First-principles data

the reaction SiH2Cl2* → SiH2Cl* + Cl* on Si-terminated IrSi(011) (axes b < a < c) precovered with 7.6 Si per nm², 1.57 nm² cell by harmonic transition-state theory on optB88-vdW//rev-vdW-DF2 (remark: the same calculation in rev-vdW-DF2 missed its lab check on clean surfaces' barriers; the surface itself rearranges) → log10 of the reverse reaction rate per site in s⁻¹ at unit coverages and 300 °C -0.4
reaction Ni(tmeda)Cl* + Al(C2H5)3Cl* → Ni(tmeda)(C2H5)Cl* + Al(C2H5)2Cl* on Al-terminated Ni2Al3(10-11), tmeda: tetramethylethylenediamine by harmonic transition-state theory on rev-vdW-DF2 (remark: this method missed its lab check on barriers; a bond is so stretched that an adsorbate may be little more than its pieces; a pose with a barely broken bond is lower; the path may rise further; only an estimate, as no saddle converged) → log10 of the reverse reaction rate per site in s⁻¹ at unit coverages and 300 °C 8.8
CHCC–H bond-breaking step CH2CC* → CHCC* + H* on Al-terminated D023-ZrAl3(110) by harmonic transition-state theory on optB88-vdW//rev-vdW-DF2 (remark: the same calculation in rev-vdW-DF2 missed its lab check on barriers; a lower minimum than the products' lies just after the saddle) → log10 of the reverse reaction rate per site in s⁻¹ at unit coverages and 300 °C 2.2
SiF2I2(ads) → SiFI2(ads) + F(ads) on Ti5Si3(0001) with mixed Si/Ti termination by harmonic transition-state theory on rev-vdW-DF2 (remark: this method missed its lab check on barriers; the program warned about an electronic state; the barrier may be too low, as DFT didn't follow the whole path; it probably has a faster way to split) → log10 of the reverse reaction rate per site in s⁻¹ at unit coverages and 300 °C -2.8, common logarithm of the reaction probability per molecule striking the surface from the gas at 300 °C 0.0